Relaxed structures from a DFT study of a Ga vacancy near the interface of Al2O3 on Ga-terminated GaAs(001)

They can include metastable forms and reference structures, such as a clean host or a free molecule. Learned potentials proposed many of the starting structures, and made any amorphous part.

A periodic cell (Al56As48Ga55H2O95, charge -2, net moment 1 μB), relaxed in r2SCAN:
256
Lattice="11.3358 0 0 0 11.3358 0 -0.0466 0.1965 31.2178" pbc="T T T"
O 1.728 4.127 0.245
Ga 8.679 8.703 0.154
Ga 2.614 8.819 0.178
Ga 8.155 2.775 0.276
Ga 5.778 5.556 0.297
Ga 0.153 11.242 0.271
Ga 5.26 0.483 0.507
Ga 2.851 2.925 0.964
As 9.819 4.319 1.373
As 1.274 7.181 1.458
As 7.063 7.291 1.486
As 4.093 10.059 1.699
As 9.902 10.078 1.724
As 1.322 1.348 1.888
As 6.955 1.485 1.889
As 4.359 4.471 1.93
Ga 8.454 5.758 2.899
Ga 11.207 2.978 2.969
Ga 2.685 5.857 3.018
Ga 5.603 8.621 2.994
Ga 11.294 8.551 3.03
Ga 8.444 0.059 3.18
Ga 2.763 0.022 3.27
Ga 5.684 2.996 3.315
As 1.314 4.362 4.43
As 9.84 7.143 4.425
As 9.835 1.578 4.494
As 4.15 7.243 4.45
As 6.99 9.975 4.518
As 4.183 1.523 4.585
As 7.12 4.458 4.556
As 1.307 9.941 4.57
Ga 11.241 0.112 5.898
Ga 2.717 2.953 5.914
Ga 5.572 5.821 5.883
Ga 11.248 5.759 5.882
Ga 8.428 8.546 5.892
Ga 5.603 0.093 5.959
Ga 8.455 2.968 5.955
Ga 2.767 8.591 5.959
As 1.317 1.515 7.335
As 7.015 1.541 7.338
As 4.163 4.376 7.295
As 1.325 7.169 7.327
As 6.987 7.19 7.345
As 9.83 10.01 7.296
As 9.859 4.367 7.36
As 4.165 10.026 7.362
Ga 8.429 0.094 8.723
Ga 5.571 2.959 8.736
Ga 2.74 5.759 8.735
Ga 11.254 8.613 8.743
Ga 2.739 0.104 8.773
Ga 11.24 2.921 8.766
Ga 8.404 5.763 8.762
Ga 5.577 8.611 8.773
As 1.315 4.353 10.14
As 9.822 7.2 10.149
As 7.01 10.047 10.141
As 4.157 1.548 10.153
As 9.819 1.493 10.171
As 6.988 4.348 10.186
As 4.138 7.18 10.153
As 1.326 10.014 10.197
Ga 5.604 0.138 11.552
Ga 11.238 0.103 11.624
Ga 2.71 2.949 11.565
Ga 8.39 2.889 11.606
Ga 5.556 5.791 11.588
Ga 11.236 5.77 11.56
Ga 2.73 8.56 11.629
Ga 8.404 8.62 11.567
As 4.237 10.013 12.913
As 1.31 1.561 13.007
As 9.825 4.335 12.956
As 4.095 4.383 12.96
As 1.283 7.123 13.033
As 6.965 7.241 12.973
As 9.822 9.988 13.014
As 6.962 1.514 13.064
Ga 8.343 5.737 14.3
Ga 2.763 11.362 14.278
Ga 5.437 2.973 14.402
Ga 11.27 3.035 14.468
Ga 2.757 5.767 14.508
Ga 11.194 8.532 14.483
Ga 5.575 8.649 14.486
Ga 8.418 11.382 14.453
As 6.778 4.534 15.714
As 1.508 9.868 15.681
As 4.08 1.451 15.766
As 9.835 1.539 15.79
As 9.744 6.978 15.822
As 3.959 7.438 15.819
As 1.375 4.32 16.009
As 7.115 9.977 16.005
Ga 0.216 0.146 16.925
Ga 8.103 2.915 16.899
Ga 5.755 0.337 17.137
Ga 5.483 6.204 17.222
Ga 2.53 2.511 17.391
Ga 0.114 5.988 17.388
Ga 8.278 8.131 17.396
O 0.731 7.627 17.801
O 6.89 1.733 17.875
O 1.286 1.22 18.108
O 6.647 7.479 18.056
H 4.942 5.376 18.411
O 11.032 10.505 18.403
O 8.617 3.664 18.481
O 3.624 3.294 18.557
O 4.723 10.982 18.605
Al 11.284 8.786 18.786
O 9.474 8.178 18.854
O 11.217 5.033 18.984
O 4.267 8.053 19.311
O 1.996 9.973 19.381
Al 7.486 2.342 19.508
Al 3.672 9.699 19.515
Al 0.972 11.38 19.548
Al 9.973 3.807 19.697
Al 6.048 7.706 19.815
Al 5.271 0.406 20.081
Al 4.404 3.503 20.07
O 6.328 3.709 20.122
O 6.96 0.614 20.263
O 9.102 2.222 20.27
Al 1.255 4.758 20.284
O 1.903 6.516 20.311
O 0.305 3.134 20.369
O 7.591 6.858 20.371
Al 9.075 7.75 20.574
O 11.28 8.55 20.6
O 6.196 9.309 20.627
Al 3.574 6.982 20.658
O 4.486 1.855 20.769
Al 7.229 5.174 20.83
O 10.864 11.3 20.801
O 9.053 4.784 20.941
O 5.24 6.32 20.887
O 1.814 0.913 20.982
O 3.015 4.282 20.977
O 4.166 10.727 21.096
O 8.816 9.361 21.261
Al 7.418 10.482 21.347
Al 9.696 1.124 21.412
Al 0.61 7.07 21.456
Al 10.493 9.807 21.648
Al 3.365 0.889 21.743
Al 0.874 2.205 21.721
O 3.509 8.352 21.748
O 0.349 5.269 21.757
O 9.96 7.087 22.076
O 8.516 0.301 22.305
Al 4.96 9.359 22.302
Al 10.001 5.246 22.454
O 6.821 5.156 22.563
O 10.735 1.844 22.655
O 2.029 2.823 22.853
Al 2.967 4.437 22.873
O 3.518 6.194 22.872
Al 5.418 6.296 22.911
O 6.414 10.424 22.904
O 1.08 7.691 23.036
O 6.07 7.963 22.998
O 6.708 2.117 23.263
O 3.948 0.848 23.397
O 4.584 3.84 23.432
O 9.085 3.864 23.411
O 10.844 9.759 23.361
Al 7.319 3.782 23.544
Al 2.828 7.843 23.471
Al 7.564 0.417 23.846
O 3.806 9.466 23.798
Al 5.067 2.127 23.877
Al 10.727 7.606 23.889
Al 9.884 2.445 24.084
O 10.673 5.819 24.082
Al 7.13 8.933 24.07
O 1.497 0.784 24.303
O 8.292 10.19 24.505
Al 0.402 10.762 24.539
Al 1.58 2.64 24.647
O 2.161 4.438 24.564
Al 3.104 10.931 24.56
O 8.849 7.807 24.697
O 5.259 6.203 24.772
O 8.749 1.448 24.904
O 11.195 3.105 25.029
O 6.763 4.171 25.147
Al 4.937 4.446 25.234
O 1.762 9.876 25.174
O 6.494 0.465 25.333
O 2.42 7.231 25.353
O 4.703 2.641 25.52
Al 10.881 4.816 25.463
Al 9.509 9.404 25.487
O 11.093 8.218 25.589
O 6.115 8.931 25.589
O 10.564 10.843 25.842
Al 2.305 5.534 25.942
O 3.999 11.406 26.023
Al 5.761 7.256 26.114
Al 1.448 8.479 26.156
Al 5.665 10.529 26.344
O 2.084 2.335 26.419
O 9.383 5.107 26.387
Al 7.736 1.192 26.461
Al 8.902 7.117 26.487
Al 3.768 1.739 26.62
O 3.834 4.925 26.593
Al 7.552 4.562 26.67
O 0.689 5.291 26.729
O 7.271 6.473 26.653
O 7.938 2.821 27.103
O 8.869 8.93 27.085
O 4.636 7.221 27.494
Al 10.536 11.114 27.567
O 6.651 0.208 27.735
Al 0.899 2.311 27.777
O 2.132 8.98 27.759
O 9.071 0.707 27.864
O 6.122 4.533 27.866
O 4.894 9.828 27.86
O 0.715 0.565 28.023
O 10.71 3.178 28.015
O 9.865 6.917 28.007
Al 10.383 5.19 28.134
Al 4.587 5.539 28.217
O 4.399 1.725 28.251
Al 3.809 8.531 28.36
Al 9.048 2.67 28.47
O 11.017 9.714 28.51
Al 9.66 8.568 28.741
Al 4.937 11.345 28.736
O 8.72 4.516 28.9
Al 1.465 10.351 28.861
O 1.873 2.828 29.159
O 3.172 5.299 29.16
Al 7.023 4.898 29.331
O 3.071 11.285 29.262
Al 7.716 11.482 29.257
Al 3.169 1.706 29.528
O 0.168 5.405 29.558
O 5.786 6.132 29.72
O 8.439 9.851 29.727
Al 1.768 4.583 29.775
O 8.311 1.867 29.933
O 3.572 8.418 30.053
O 6.028 11.451 30.149
H 10.78 0.949 30.373
O 9.812 7.741 30.473
O 1.213 10.144 30.668
O 6.875 4.245 30.958
O 3.927 1.968 31.081
Ga 10.895 6.278 31.118

A periodic cell (Al56As48Ga55H2O95, charge +1), relaxed in r2SCAN:
256
Lattice="11.3358 0 0 0 11.3358 0 -0.0466 0.1965 31.2178" pbc="T T T"
O 1.761 4.132 0.238
Ga 8.668 8.706 0.181
Ga 2.578 8.834 0.243
Ga 8.158 2.754 0.293
Ga 0.131 11.272 0.318
Ga 5.778 5.537 0.356
Ga 5.261 0.493 0.492
Ga 2.869 2.929 0.968
As 9.809 4.314 1.408
As 1.256 7.178 1.496
As 7.053 7.297 1.511
As 4.093 10.084 1.716
As 9.887 10.089 1.751
As 1.333 1.37 1.911
As 6.948 1.477 1.9
As 4.352 4.468 1.98
Ga 8.45 5.77 2.934
Ga 11.218 2.995 3.007
Ga 5.599 8.644 3.024
Ga 2.683 5.874 3.065
Ga 11.287 8.567 3.065
Ga 8.442 0.071 3.217
Ga 2.772 0.048 3.3
Ga 5.692 2.998 3.349
As 9.836 1.6 4.529
As 1.309 4.387 4.478
As 9.833 7.164 4.463
As 4.145 7.274 4.491
As 4.185 1.545 4.627
As 7.12 4.472 4.591
As 1.308 9.968 4.596
As 6.983 9.998 4.559
Ga 11.25 0.14 5.93
Ga 11.244 5.792 5.925
Ga 5.577 5.852 5.912
Ga 8.428 8.573 5.928
Ga 5.607 0.126 6.003
Ga 2.725 2.988 5.952
Ga 8.464 2.997 5.995
Ga 2.761 8.632 6.003
As 4.168 4.42 7.337
As 9.834 10.042 7.334
As 1.323 1.551 7.377
As 7.018 1.581 7.389
As 9.856 4.404 7.416
As 1.314 7.211 7.378
As 6.989 7.219 7.39
As 4.164 10.072 7.416
Ga 8.443 0.133 8.752
Ga 2.753 0.169 8.825
Ga 5.58 3.018 8.777
Ga 11.252 2.962 8.802
Ga 2.749 5.813 8.766
Ga 8.399 5.8 8.817
Ga 11.237 8.65 8.795
Ga 5.583 8.653 8.805
As 9.823 1.541 10.212
As 4.171 1.633 10.226
As 1.334 4.404 10.181
As 4.148 7.227 10.205
As 9.795 7.242 10.233
As 1.331 10.062 10.236
As 7.027 10.084 10.179
As 6.975 4.404 10.271
Ga 5.655 0.21 11.557
Ga 11.248 0.154 11.637
Ga 8.399 2.935 11.644
Ga 2.742 3.066 11.642
Ga 11.243 5.796 11.584
Ga 2.751 8.629 11.647
Ga 5.546 5.863 11.671
Ga 8.348 8.65 11.655
As 4.265 10.106 12.923
As 1.318 1.637 13.021
As 9.834 4.383 13.006
As 9.83 10.031 13.034
As 6.989 1.555 13.131
As 4.08 4.535 13.133
As 1.29 7.188 13.068
As 6.867 7.323 13.145
Ga 2.838 0.188 14.24
Ga 8.403 5.841 14.323
Ga 5.446 3.015 14.428
Ga 11.293 3.071 14.489
Ga 11.156 8.554 14.471
Ga 8.446 11.379 14.491
Ga 2.564 5.831 14.687
Ga 5.494 8.869 14.662
As 1.589 9.908 15.546
As 6.948 4.457 15.717
As 4.12 1.535 15.837
As 9.968 1.47 15.805
As 9.753 7.058 15.893
As 1.305 4.328 16.146
As 3.419 8.197 16.108
As 7.172 9.987 16.103
Ga 8.268 2.834 16.911
Ga 0.363 0.147 17.006
Ga 5.817 0.361 17.113
Ga 5.713 5.874 17.249
H 4.188 5.802 17.327
Ga 2.635 2.624 17.5
Ga 0.063 6.063 17.474
Ga 8.232 8.083 17.508
O 0.886 7.631 17.805
O 3.861 8.463 17.77
O 6.978 1.724 17.852
O 6.534 7.282 18.115
O 1.452 1.218 18.178
O 8.71 3.652 18.47
O 11.218 10.471 18.46
O 3.634 3.593 18.64
O 4.761 11.007 18.553
O 9.343 7.963 18.924
Al 0.6 8.885 18.919
O 11.215 5.048 19.042
Al 3.782 9.535 19.209
O 2.082 9.904 19.416
Al 7.578 2.267 19.49
Al 1.09 11.414 19.611
Al 10.034 3.759 19.69
Al 5.999 7.524 19.891
Al 5.284 0.48 20.008
O 6.492 3.615 20.119
Al 4.564 3.764 20.104
O 6.99 0.595 20.228
O 9.213 2.142 20.208
O 5.053 5.788 20.197
Al 1.225 4.757 20.299
O 1.834 6.537 20.311
O 0.403 3.098 20.368
O 7.475 6.749 20.534
O 4.23 8.162 20.459
O 6.373 9.23 20.474
Al 8.965 7.686 20.599
O 0.081 8.556 20.619
O 4.504 1.96 20.677
Al 3.512 6.468 20.828
O 10.975 11.279 20.845
Al 7.335 5.029 20.871
O 1.918 0.891 21.028
O 9.116 4.7 20.964
O 4.296 10.743 21.049
O 3.023 4.479 21.098
Al 7.487 10.451 21.246
O 8.876 9.322 21.271
Al 9.786 1.095 21.404
Al 0.54 7.027 21.481
Al 10.55 9.754 21.616
Al 3.512 0.915 21.71
Al 0.952 2.178 21.746
O 0.376 5.203 21.823
O 9.977 7.034 22.03
Al 5.071 9.28 22
O 8.568 0.279 22.256
Al 10.01 5.179 22.484
O 6.796 5.123 22.558
O 10.78 1.862 22.653
O 3.545 6.56 22.684
O 6.475 10.31 22.818
O 2.122 2.778 22.892
O 6.013 7.843 22.899
Al 2.9 4.445 22.951
O 1.044 7.622 23.067
Al 5.379 6.146 23.219
O 6.673 2.067 23.275
O 3.661 9.324 23.323
O 4.033 0.718 23.361
O 9.025 3.812 23.429
O 10.815 9.683 23.355
O 4.574 4.386 23.484
Al 7.242 3.733 23.569
Al 2.666 7.844 23.739
Al 7.667 0.341 23.785
Al 10.659 7.575 23.895
Al 7.085 8.875 24.006
Al 9.87 2.416 24.076
O 10.624 5.787 24.095
Al 5.313 1.54 24.244
O 1.53 0.666 24.274
Al 3.104 10.818 24.367
O 8.236 10.152 24.547
Al 0.426 10.647 24.512
O 2.064 4.47 24.572
Al 1.564 2.587 24.651
O 8.823 7.781 24.672
O 8.767 1.361 24.885
O 11.179 3.066 25.021
O 5.223 6.279 24.967
O 1.833 9.651 24.992
O 6.422 0.484 25.224
O 6.714 4.157 25.179
Al 4.906 4.429 25.287
O 4.545 2.612 25.381
O 2.382 7.162 25.447
Al 10.85 4.777 25.477
O 6.055 8.934 25.541
Al 9.483 9.369 25.499
O 11.061 8.172 25.598
O 10.619 10.765 25.837
O 4.002 11.346 25.858
Al 2.257 5.453 26.047
Al 1.384 8.439 26.22
Al 5.792 7.303 26.255
O 2.018 2.284 26.399
O 9.351 5.097 26.378
Al 5.653 10.495 26.364
Al 7.79 1.138 26.458
Al 8.913 7.08 26.509
Al 3.682 1.672 26.56
O 3.791 4.842 26.632
Al 7.535 4.545 26.715
O 7.278 6.478 26.729
O 0.634 5.239 26.768
O 7.915 2.777 27.066
O 8.851 8.898 27.086
O 4.611 7.218 27.556
Al 10.538 11.079 27.569
O 6.685 11.462 27.619
O 9.075 0.678 27.827
Al 0.854 2.294 27.798
O 2.095 9.003 27.754
O 4.823 9.821 27.833
O 6.071 4.51 27.869
O 0.699 0.546 28.038
O 10.667 3.158 28.018
O 9.874 6.901 28.017
O 4.353 1.645 28.166
Al 10.351 5.168 28.159
Al 4.533 5.526 28.26
Al 3.75 8.513 28.393
Al 9.006 2.654 28.465
O 11.001 9.684 28.52
O 8.643 4.498 28.836
Al 9.637 8.545 28.774
Al 4.832 11.291 28.772
Al 1.424 10.342 28.925
O 1.871 2.849 29.123
O 3.022 5.409 29.065
Al 7.69 11.448 29.239
O 3.029 11.291 29.292
Al 6.961 4.865 29.35
Al 3.154 1.725 29.51
O 0.096 5.366 29.599
O 8.417 9.832 29.72
Al 1.718 4.6 29.777
O 5.685 6.053 29.756
O 8.271 1.842 29.906
O 3.518 8.49 30.074
O 6.002 11.447 30.09
H 10.773 0.968 30.396
O 9.784 7.731 30.489
O 1.174 10.152 30.712
O 3.951 1.998 31.035
O 6.889 4.241 30.984
Ga 10.863 6.273 31.164

A periodic cell (Al56As48Ga55H2O95, charge -1), relaxed in r2SCAN:
256
Lattice="11.3358 0 0 0 11.3358 0 -0.0466 0.1965 31.2178" pbc="T T T"
Ga 8.671 8.691 0.146
Ga 2.593 8.813 0.211
Ga 8.164 2.757 0.251
O 1.697 4.067 0.277
Ga 5.794 5.507 0.279
Ga 0.137 11.24 0.284
Ga 5.289 0.467 0.515
Ga 2.853 2.9 1.003
As 9.81 4.308 1.362
As 1.261 7.164 1.457
As 7.053 7.273 1.457
As 4.099 10.056 1.695
As 9.888 10.071 1.718
As 1.314 1.327 1.904
As 6.969 1.491 1.879
As 4.364 4.466 1.923
Ga 8.449 5.758 2.885
Ga 11.209 2.98 2.962
Ga 2.688 5.863 3.012
Ga 11.29 8.549 3.024
Ga 5.604 8.616 2.98
Ga 8.449 0.063 3.178
Ga 5.692 2.999 3.309
Ga 2.776 11.353 3.275
As 1.312 4.372 4.415
As 9.832 7.148 4.41
As 4.145 7.257 4.437
As 9.835 1.589 4.484
As 7.122 4.466 4.544
As 6.985 9.983 4.5
As 4.187 1.536 4.576
As 1.309 9.94 4.558
Ga 5.61 0.112 5.946
Ga 11.25 0.125 5.875
Ga 2.721 2.977 5.898
Ga 8.461 2.983 5.946
Ga 5.572 5.842 5.856
Ga 11.247 5.774 5.867
Ga 8.427 8.563 5.872
Ga 2.768 8.607 5.958
As 1.319 1.536 7.306
As 7.018 1.564 7.326
As 4.162 4.416 7.269
As 9.858 4.389 7.349
As 1.316 7.188 7.316
As 6.979 7.212 7.316
As 9.833 10.031 7.267
As 4.167 10.058 7.349
Ga 8.446 0.118 8.697
Ga 11.247 2.939 8.74
Ga 5.577 3.014 8.701
Ga 2.742 5.795 8.721
Ga 8.389 5.79 8.733
Ga 5.585 8.644 8.746
Ga 11.242 8.639 8.723
Ga 2.75 0.155 8.753
As 4.164 1.628 10.121
As 1.329 4.366 10.109
As 4.134 7.237 10.133
As 9.79 7.231 10.122
As 7.032 10.067 10.109
As 9.819 1.527 10.151
As 6.979 4.393 10.175
As 1.324 10.058 10.153
Ga 5.66 0.23 11.455
Ga 11.2 5.762 11.475
Ga 11.252 0.141 11.585
Ga 8.387 2.927 11.585
Ga 2.739 3.021 11.579
Ga 5.543 5.854 11.568
Ga 2.733 8.643 11.594
Ga 8.385 8.637 11.579
As 4.25 10.181 12.815
As 9.821 4.369 12.928
As 1.238 7.145 12.909
As 1.322 1.6 12.981
As 6.964 1.555 13.039
As 4.112 4.478 12.994
As 6.924 7.274 13.004
As 9.837 10.032 12.981
Ga 2.856 0.194 14.281
Ga 8.289 5.688 14.306
Ga 11.271 3.048 14.422
Ga 5.513 3.071 14.412
Ga 11.169 8.503 14.386
Ga 5.572 8.859 14.389
Ga 8.443 11.424 14.417
Ga 2.649 5.851 14.457
As 1.666 9.773 15.497
As 3.587 7.927 15.568
As 9.94 1.499 15.778
As 6.784 4.558 15.789
As 9.694 7.025 15.761
As 4.085 1.653 15.858
As 1.337 4.37 15.977
As 7.108 10.055 15.953
Ga 8.136 2.907 16.865
Ga 0.354 11.423 16.915
Ga 5.763 0.408 17.118
Ga 0.021 6.007 17.293
Ga 8.203 8.149 17.346
Ga 2.42 2.651 17.54
Ga 4.658 7.174 17.577
O 6.96 1.725 17.843
H 4.408 5.664 17.818
O 0.775 7.566 17.816
O 6.545 7.595 17.995
O 1.363 1.158 18.142
O 11.107 10.465 18.357
O 8.594 3.634 18.472
O 4.724 11.148 18.481
O 9.463 8.19 18.768
Al 11.291 8.744 18.751
O 11.137 4.983 18.862
O 2.849 3.666 19.079
O 4.371 8.224 19.064
Al 7.454 2.326 19.492
O 1.86 9.809 19.598
Al 0.995 11.334 19.59
Al 9.888 3.815 19.693
Al 6.089 7.761 19.771
Al 5.2 0.31 20.021
O 6.248 3.687 20.048
Al 1.218 4.654 19.984
Al 4.383 3.513 20.145
Al 3.41 9.281 20.06
O 6.892 0.592 20.298
O 9.057 2.214 20.297
O 0.278 3.071 20.309
O 2.039 6.327 20.331
O 7.624 6.922 20.322
O 5.35 6.244 20.522
Al 9.134 7.742 20.523
O 11.191 8.389 20.565
O 4.402 1.819 20.662
O 6.172 9.289 20.708
Al 7.047 5.274 20.765
O 10.864 11.245 20.775
O 8.937 4.804 20.903
O 1.819 0.878 21.028
Al 3.675 6.382 21.084
O 8.817 9.36 21.196
O 4.125 10.684 21.157
O 3.567 4.499 21.349
Al 7.426 10.486 21.337
Al 9.722 1.104 21.383
Al 0.687 6.955 21.377
O 3.647 8.198 21.505
O 0.252 5.222 21.551
Al 10.488 9.749 21.608
Al 0.9 2.223 21.693
Al 3.388 0.921 21.802
O 9.885 7.082 22.131
O 8.565 0.263 22.301
Al 5.063 9.279 22.292
Al 9.953 5.24 22.374
O 10.771 1.829 22.631
O 6.724 5.151 22.562
O 2.136 2.787 22.81
O 6.477 10.361 22.944
O 3.726 6.263 23.023
O 1.156 7.605 22.957
Al 3.187 4.322 23.088
O 6.115 7.906 23.098
O 6.754 2.092 23.265
O 10.863 9.67 23.323
O 9.079 3.851 23.357
Al 5.567 6.265 23.353
O 4.024 0.84 23.463
Al 7.303 3.769 23.519
Al 2.808 7.813 23.621
O 3.8 9.383 23.687
Al 7.613 0.398 23.818
O 4.694 3.762 23.809
Al 10.718 7.564 23.804
Al 9.879 2.44 24.04
O 10.73 5.776 24.009
Al 7.193 8.918 24.138
Al 5.261 1.934 24.195
O 1.535 0.717 24.263
Al 0.433 10.697 24.482
Al 3.136 10.88 24.518
Al 1.587 2.573 24.62
O 2.135 4.407 24.568
O 8.303 10.223 24.6
O 8.814 7.814 24.704
O 8.779 1.421 24.893
O 11.213 3.065 24.987
O 5.368 6.159 25.086
O 1.795 9.762 25.073
O 6.422 0.521 25.242
O 6.927 4.184 25.173
Al 10.94 4.791 25.397
O 2.416 7.182 25.377
O 11.087 8.148 25.544
Al 9.545 9.384 25.492
Al 5.124 4.34 25.579
O 6.149 8.936 25.655
O 4.915 2.547 25.826
O 10.646 10.789 25.823
Al 2.315 5.474 25.971
O 3.985 11.348 26.017
Al 1.423 8.445 26.165
O 9.467 5.128 26.336
Al 5.889 7.294 26.332
Al 7.75 1.176 26.425
O 2.098 2.286 26.391
Al 5.674 10.538 26.373
Al 9.016 7.113 26.496
Al 3.752 1.665 26.692
Al 7.704 4.568 26.718
O 3.775 4.855 26.684
O 0.701 5.246 26.724
O 7.398 6.502 26.82
O 7.954 2.785 27.086
O 8.938 8.92 27.096
O 4.626 7.214 27.562
Al 10.562 11.087 27.55
O 6.075 4.542 27.743
O 2.12 8.973 27.741
O 6.688 11.504 27.662
O 9.1 0.683 27.834
Al 0.911 2.288 27.77
O 4.887 9.814 27.881
O 0.737 0.544 28.015
O 10.724 3.162 27.994
O 9.996 6.918 27.994
Al 10.46 5.179 28.081
O 4.369 1.644 28.322
Al 4.524 5.532 28.268
Al 9.068 2.632 28.439
Al 3.78 8.528 28.384
O 11.038 9.703 28.517
O 8.664 4.524 28.736
Al 9.697 8.546 28.758
Al 4.89 11.288 28.806
Al 1.447 10.32 28.896
O 1.878 2.801 29.155
Al 6.982 4.862 29.25
O 3.119 5.316 29.218
Al 7.733 11.456 29.225
O 3.046 11.228 29.321
Al 3.131 1.655 29.589
O 0.148 5.345 29.573
O 5.739 6.058 29.689
O 8.453 9.833 29.708
Al 1.744 4.542 29.816
O 8.326 1.852 29.9
O 3.537 8.426 30.067
O 6.056 11.429 30.134
H 10.796 0.949 30.367
O 9.804 7.72 30.467
O 1.179 10.119 30.694
O 6.894 4.216 30.884
O 3.928 1.939 31.11
Ga 10.882 6.256 31.12
